When YZn (110) [Pm-3m] with a MnIr (110) [P4/mmm] overlayer is calculated with r2SCAN+rVV10, the work of separation is 3.65 J/m², the shortest distance across is 2.55 Å and the contact potential is 1.15 eV.

When a HfTe₅ (021) [Cmcm]/CdTe (110) [F-43m] Schottky contact is calculated with r2SCAN+rVV10 with HSE06 band edges (remark: this method failed a lab check: a barrier's change between two metals on one substrate), the electron barrier is 0.81 eV and the hole barrier is 0.48 eV.